First-principles data

With HSE06, we obtain for La3Cu4Sn4 in I-43m a near-Fermi-level density of states (DOS, window half-width ≈ 0.4 eV) of 0.458 states/eV per atom.
Calculations on Sb5Ga3N4As4 in R3m with PBEsol yield a near-Fermi-level density of states (DOS, window half-width ≈ 0.4 eV) of 0.261 states/eV per atom.
With PBEsol, we obtain for orthorhombic MgCdB$_{4}$ (magnesium cadmium boride) in Fmmm a near-Fermi-level density of states (DOS, window half-width ≈ 0.4 eV) of 0.222 states/eV per atom and a relative energy vs. Pmmm ordering of 0.950 meV atom⁻¹.
Calculations on tetragonal CaSn$_{2}$Zn$_{3}$O$_{6}$ (calcium tin zinc oxide) in P4mm with SG4 yield a near-Fermi-level density of states (DOS, window half-width ≈ 0.4 eV) of 0.040 states/eV per atom.
Calculations on monoclinic MnRe$_{7}$B$_{8}$ (manganese rhenium boride) in Cm (using the MnFe$_{7}$B$_{8}$ cell parameters) with PBEsol yield a near-Fermi-level density of states (DOS, window half-width ≈ 0.4 eV) of 0.427 states/eV per atom.
Calculations on Ir2Bi5O12 in C2/m (+2.25% shear strain between [001] and [010]) with PBEsol yield a near-Fermi-level density of states (DOS, window half-width ≈ 0.4 eV) of 0.313 states/eV per atom, a total energy per atom referenced to zero strain of 0.967 meV atom⁻¹ and a shear stress of 0.957 GPa.
Calculations on trigonal TaW$_{3}$S$_{3}$Se$_{5}$ in P3m1 with TASK yield a near-Fermi-level density of states (DOS, window half-width ≈ 0.4 eV) of 0.181 states/eV per atom.
Calculations on orthorhombic FeAu$_{3}$F$_{7}$ (iron gold fluoride) in Cmmm with r2SCAN yield a near-Fermi-level density of states (DOS, window half-width ≈ 0.4 eV) of 0.307 states/eV per atom, a near-E$_{F}$ spin polarization of -4.58 % and a max. atomic spin moment m$_{s}$ of 4.271 μ_B.
Calculations on trigonal Ta$_{2}$CN in P-3m1 with rSCAN yield a near-Fermi-level density of states (DOS, window half-width ≈ 0.4 eV) of 0.323 states/eV per atom.
With HSE06, we obtain for La10Ag8LiZn in I4/mmm a near-Fermi-level density of states (DOS, window half-width ≈ 0.4 eV) of 0.808 states/eV per atom.
Calculations on rhombohedral Ag-Pd-Al compound Ag$_{5}$PdAl$_{9}$ in R3 with r2SCAN+D3(BJ)-ATM yield a near-Fermi-level density of states (DOS, window half-width ≈ 0.4 eV) of 0.248 states/eV per atom.
With PBEsol, we obtain for monoclinic Ga$_{2}$Ge$_{2}$Te$_{7}$ in C2/m (using the Sc$_{2}$Ge$_{2}$Te$_{7}$ cell parameters) a near-Fermi-level density of states (DOS, window half-width ≈ 0.4 eV) of 0.573 states/eV per atom.
Calculations on MgCd2Y3Au2Ag in Amm2 (Amm2 order with 67% unlike pairs) with TM yield a near-Fermi-level density of states (DOS, window half-width ≈ 0.4 eV) of 0.673 states/eV per atom.
With LAK, we obtain for tetragonal Ni$_{3}$Pt$_{5}$Si$_{4}$ (nickel platinum silicide) in I-42m (75% unlike-species pairs, I-42m ordering) a near-Fermi-level density of states (DOS, window half-width ≈ 0.4 eV) of 0.376 states/eV per atom.
With r2SCAN, we obtain for hexagonal CrMoP$_{2}$ (chromium molybdenum phosphide) in P-6m2 (12% unlike-species pairs, P-6m2 ordering) a near-Fermi-level density of states (DOS, window half-width ≈ 0.4 eV) of 0.491 states/eV per atom.
Calculations on trigonal HfZr$_{3}$STe$_{7}$ in P3m1 ((0001)-plane biaxial strain: -0.8%) with optB88-vdW yield a near-Fermi-level density of states (DOS, window half-width ≈ 0.4 eV) of 0.317 states/eV per atom.